DFT results

Crystal & Space group & System & Theory & Remark & Result \\
\hline
NbV₂ & #227 & - & PBEsol & - & orientationally averaged unscreened plasma frequency 3.335 eV; (ρλ)_avg over directions 7.905 10⁻¹⁶ Ω m²; ν_H 0.432; isotropic aggregate V_P 5.697 km s⁻¹; S-wave velocity of the polycrystalline material 1.974 km s⁻¹; θ_D from elastic constants 272.7 K \\
BaAl₂H₂ & #164 & - & PBEsol & doubtful & orientationally averaged unscreened plasma frequency 1.667 eV; Drude plasma frequency for light polarized in the basal plane 1.759 eV; ω_p ∥ c 1.464 eV; (ρλ)_avg over directions 103.0 10⁻¹⁶ Ω m²; basal-plane ρλ 94.39 10⁻¹⁶ Ω m²; (ρλ)_c 126.0 10⁻¹⁶ Ω m² \\
PtPdTe4 & P-3m1 & - & r²SCAN & - & orientationally averaged unscreened plasma frequency 4.395 eV; Drude plasma frequency for light polarized in the basal plane 4.456 eV; ω_p ∥ c 4.271 eV; (ρλ)_avg over directions 17.57 10⁻¹⁶ Ω m²; basal-plane ρλ 17.23 10⁻¹⁶ Ω m²; (ρλ)_c 18.26 10⁻¹⁶ Ω m² \\
MgLuY & I4mm & on the lattice of MgLaY & r²SCAN & - & orientationally averaged unscreened plasma frequency 2.981 eV; Drude plasma frequency for light polarized in the basal plane 2.849 eV; ω_p ∥ c 3.230 eV; (ρλ)_avg over directions 18.82 10⁻¹⁶ Ω m²; basal-plane ρλ 20.49 10⁻¹⁶ Ω m²; (ρλ)_c 16.18 10⁻¹⁶ Ω m² \\
Mg₃PtZn₂ & #123 & - & PBEsol & - & orientationally averaged unscreened plasma frequency 7.011 eV; Drude plasma frequency for light polarized in the basal plane 7.503 eV; ω_p ∥ c 5.904 eV; (ρλ)_avg over directions 10.90 10⁻¹⁶ Ω m²; basal-plane ρλ 9.788 10⁻¹⁶ Ω m²; (ρλ)_c 14.12 10⁻¹⁶ Ω m² \\
SrAl₃Si & #107 & - & r²SCAN & - & orientationally averaged unscreened plasma frequency 5.172 eV; Drude plasma frequency for light polarized in the basal plane 6.028 eV; ω_p ∥ c 2.752 eV; (ρλ)_avg over directions 16.52 10⁻¹⁶ Ω m²; basal-plane ρλ 12.58 10⁻¹⁶ Ω m²; (ρλ)_c 44.22 10⁻¹⁶ Ω m² \\
LaZrC & #59 & - & r²SCAN & doubtful & orientationally averaged unscreened plasma frequency 3.000 eV \\
SrGa₃Si & #107 & on the lattice of SrAl3Si & r²SCAN & - & orientationally averaged unscreened plasma frequency 5.153 eV; Drude plasma frequency for light polarized in the basal plane 6.046 eV; ω_p ∥ c 2.561 eV; (ρλ)_avg over directions 20.12 10⁻¹⁶ Ω m²; basal-plane ρλ 15.37 10⁻¹⁶ Ω m²; (ρλ)_c 52.57 10⁻¹⁶ Ω m² \\
Zr₂AuGa & #139 & - & r²SCAN & doubtful & orientationally averaged unscreened plasma frequency 5.081 eV; Drude plasma frequency for light polarized in the basal plane 5.505 eV \\
Pt₂Au & #227 & - & PBEsol & - & orientationally averaged unscreened plasma frequency 5.468 eV; (ρλ)_avg over directions 11.00 10⁻¹⁶ Ω m² \\
CaZnGe & #129 & on the lattice of CaZnSn & PBEsol & doubtful & orientationally averaged unscreened plasma frequency 2.244 eV; Drude plasma frequency for light polarized in the basal plane 2.680 eV; ω_p ∥ c 0.860 eV; (ρλ)_c 306.5 10⁻¹⁶ Ω m² \\
BaCuGa & P-6m2 & on the lattice of BaPdGa & r²SCAN & doubtful & orientationally averaged unscreened plasma frequency 4.125 eV; Drude plasma frequency for light polarized in the basal plane 4.262 eV \\
Ti₃SiC & #221 & - & PBEsol & - & orientationally averaged unscreened plasma frequency 2.457 eV; (ρλ)_avg over directions 16.80 10⁻¹⁶ Ω m²; ν_H 0.369; isotropic aggregate V_P 7.347 km s⁻¹; S-wave velocity of the polycrystalline material 3.351 km s⁻¹; θ_D from elastic constants 470.7 K \\
Y2Cu2GeSn & P3m1 & - & PBEsol & doubtful & orientationally averaged unscreened plasma frequency 2.088 eV; ω_p ∥ c 1.303 eV; (ρλ)_c 122.6 10⁻¹⁶ Ω m² \\
In₂AlAs₃ & #164 & - & r²SCAN & - & orientationally averaged unscreened plasma frequency 5.588 eV; Drude plasma frequency for light polarized in the basal plane 5.509 eV; ω_p ∥ c 5.742 eV; (ρλ)_avg over directions 12.18 10⁻¹⁶ Ω m²; basal-plane ρλ 12.66 10⁻¹⁶ Ω m²; (ρλ)_c 11.32 10⁻¹⁶ Ω m² \\
ZnCd2 & Fm-3m & on the lattice of ZnSn2 & r2SCAN+rVV10 & - & orientationally averaged unscreened plasma frequency 7.997 eV; (ρλ)_avg over directions 9.975 10⁻¹⁶ Ω m² \\
TiRu2 & Cmcm & - & PBEsol & doubtful & orientationally averaged unscreened plasma frequency 4.225 eV \\
LaAgCu₄ & #216 & - & PBEsol & - & orientationally averaged unscreened plasma frequency 3.541 eV; (ρλ)_avg over directions 18.48 10⁻¹⁶ Ω m²; ν_H 0.348; isotropic aggregate V_P 4.272 km s⁻¹; S-wave velocity of the polycrystalline material 2.062 km s⁻¹; θ_D from elastic constants 277.0 K \\
PdRh₂Zn & #119 & - & r²SCAN & doubtful & orientationally averaged unscreened plasma frequency 3.564 eV; Drude plasma frequency for light polarized in the basal plane 3.976 eV; (ρλ)_c 22.32 10⁻¹⁶ Ω m² \\
In₃Sn & #139 & - & PBEsol & - & orientationally averaged unscreened plasma frequency 9.658 eV; Drude plasma frequency for light polarized in the basal plane 9.425 eV; ω_p ∥ c 10.11 eV; (ρλ)_avg over directions 7.520 10⁻¹⁶ Ω m²; basal-plane ρλ 7.779 10⁻¹⁶ Ω m²; (ρλ)_c 7.050 10⁻¹⁶ Ω m² \\
MgSn₃ & #139 & - & AM05 & - & orientationally averaged unscreened plasma frequency 8.866 eV; Drude plasma frequency for light polarized in the basal plane 8.559 eV; ω_p ∥ c 9.451 eV; (ρλ)_avg over directions 8.207 10⁻¹⁶ Ω m²; basal-plane ρλ 8.909 10⁻¹⁶ Ω m²; (ρλ)_c 7.091 10⁻¹⁶ Ω m² \\
PdCu4In & F-43m & - & PBEsol & - & orientationally averaged unscreened plasma frequency 5.077 eV; (ρλ)_avg over directions 13.62 10⁻¹⁶ Ω m²; ν_H 0.360; isotropic aggregate V_P 4.654 km s⁻¹; S-wave velocity of the polycrystalline material 2.177 km s⁻¹; θ_D from elastic constants 307.9 K \\
SrZn₂Ge₂ & #12 & - & r²SCAN & doubtful & orientationally averaged unscreened plasma frequency 1.701 eV \\
LaZnGe3 & I-4m2 & - & PBEsol & - & orientationally averaged unscreened plasma frequency 4.756 eV; Drude plasma frequency for light polarized in the basal plane 4.733 eV; ω_p ∥ c 4.801 eV; (ρλ)_avg over directions 14.72 10⁻¹⁶ Ω m²; basal-plane ρλ 14.92 10⁻¹⁶ Ω m²; (ρλ)_c 14.32 10⁻¹⁶ Ω m² \\
ZrNbTa₂Ge₂ & #99 & - & PBEsol & - & orientationally averaged unscreened plasma frequency 4.151 eV; Drude plasma frequency for light polarized in the basal plane 4.648 eV; ω_p ∥ c 2.913 eV; (ρλ)_avg over directions 16.56 10⁻¹⁶ Ω m²; basal-plane ρλ 14.37 10⁻¹⁶ Ω m²; (ρλ)_c 23.85 10⁻¹⁶ Ω m² \\
Ti2Zr2GeSi & P4mm & - & PBEsol & - & orientationally averaged unscreened plasma frequency 3.543 eV; Drude plasma frequency for light polarized in the basal plane 3.624 eV; ω_p ∥ c 3.374 eV; (ρλ)_avg over directions 15.71 10⁻¹⁶ Ω m²; basal-plane ρλ 15.48 10⁻¹⁶ Ω m²; (ρλ)_c 16.19 10⁻¹⁶ Ω m² \\
LaTi2Si2N & I4/mmm & on the lattice of LaRu2Si2N & PBEsol & - & orientationally averaged unscreened plasma frequency 3.373 eV; Drude plasma frequency for light polarized in the basal plane 3.163 eV; ω_p ∥ c 3.758 eV; (ρλ)_avg over directions 11.09 10⁻¹⁶ Ω m²; basal-plane ρλ 12.94 10⁻¹⁶ Ω m²; (ρλ)_c 8.620 10⁻¹⁶ Ω m² \\
TiZn & #65 & - & r²SCAN & doubtful & orientationally averaged unscreened plasma frequency 1.832 eV \\
TiCu4Al & F-43m & - & PBEsol & - & orientationally averaged unscreened plasma frequency 3.167 eV; (ρλ)_avg over directions 12.42 10⁻¹⁶ Ω m²; ν_H 0.321; isotropic aggregate V_P 5.791 km s⁻¹; S-wave velocity of the polycrystalline material 2.977 km s⁻¹; θ_D from elastic constants 424.1 K \\
Ru₂Rh & #15 & on the lattice of Ru2Ni & PBEsol & doubtful & orientationally averaged unscreened plasma frequency 6.826 eV \\
BaCd5 & P6/mmm & on the lattice of BaAg5 & PBEsol & - & orientationally averaged unscreened plasma frequency 5.048 eV; Drude plasma frequency for light polarized in the basal plane 4.707 eV; ω_p ∥ c 5.669 eV; (ρλ)_avg over directions 15.27 10⁻¹⁶ Ω m²; basal-plane ρλ 16.79 10⁻¹⁶ Ω m²; (ρλ)_c 12.92 10⁻¹⁶ Ω m² \\
Ga₂NAs & #160 & at 3 GPa & PBEsol & doubtful & orientationally averaged unscreened plasma frequency 2.536 eV; Drude plasma frequency for light polarized in the basal plane 2.866 eV; ω_p ∥ c 1.694 eV \\